First-principles data

H_O in a-InGaZnO4 (cooling rate 3 K/ps), charge state -1, H bonded to Zn (1.60 Å) and In (1.96 Å), closest O 2.30 Å away from H
functional: r²SCAN
remark: a learned potential made the glass; this method's wavenumbers just missed their lab check
ω_max of H (harmonic): 1552 cm⁻¹
Bader charge of the hydrogen atom: -0.41 e

H interstitial in amorphous Sn-Zn-O (Sn:Zn = 1:2), Sn–H configuration (1.75 Å), 2.50 Å between H and the closest O, charge state q = -1
functional: r²SCAN
remark: a learned potential made the glass; this method's wavenumbers just missed their lab check
ω_max of H (harmonic): 1676 cm⁻¹
Bader charge of the hydrogen atom: -0.40 e

H interstitial in amorphous Ga-Zn-O (Ga:Zn = 1:5), total charge -1, r(H–Zn)₁ = 1.65 Å, r(H–Zn)₂ = 1.71 Å, r(H···O) = 2.55 Å to the nearest O
functional: r²SCAN
remark: a learned potential made the glass; this method's wavenumbers just missed their lab check
ω_max of H (harmonic): 1656 cm⁻¹
Bader charge of the hydrogen atom: -0.46 e

H interstitial in amorphous In-Ga-Zn-O (In:Ga:Zn = 4:2:3), charge state -1, H bonded to Ga (1.60 Å) and Zn (1.96 Å), closest O 2.34 Å away from H
functional: r²SCAN
remark: a learned potential made the glass; this method's wavenumbers just missed their lab check
ω_max of H (harmonic): 1712 cm⁻¹
Bader charge of the hydrogen atom: -0.41 e